Calculations on a nearest-neighbor Be_Ga–Li_Ga pair in monoclinic Ga2O3 (charge 0, spin 1/2, on the Ga site with 4 O at a mean 1.84 Å and the Ga site with 4 O at a mean 1.84 Å, about C1 symmetry, nucleus: Ga with 6 O at 1.94 to 2.08 Å, 1.96 Å from the atom with the most spin) with r²SCAN on HSE06 geometries (remark: the isotropic part lacks core polarization; in a test radical the isotropic part was over 25% off the all-electron value) yield an isotropic hyperfine parameter a(⁶⁹Ga) of -61.4 MHz and a dipolar hyperfine coupling T(⁶⁹Ga) (A∥ = A_iso + 2T) of 0.51 MHz.

Calculations on a nearest-neighbor Be_Ga–Vac_Ga pair in GaN (charge -1, spin 3/2, about C1 symmetry, nucleus: Ga with 4 N at 1.92 to 1.95 Å, 5.23 Å from the atom with the most spin) with HSE06 (remark: the isotropic part lacks core polarization) yield an isotropic hyperfine parameter a(⁶⁹Ga) of -33.7 MHz and a dipolar hyperfine coupling T(⁶⁹Ga) (A∥ = A_iso + 2T) of 0.28 MHz.